compound & symmetry & case & theory & formation energy [eV atom⁻¹] \\
\hline
Zr$_6$C$_3$N & C2 & - & SOGGA & -1.00 \\
Ga$_4$Al$_3$As$_7$ & C2 & 62% unlike-species pairs, C2 ordering & SevenNet-0+D3(BJ) (machine-learned potential) & -0.37 \\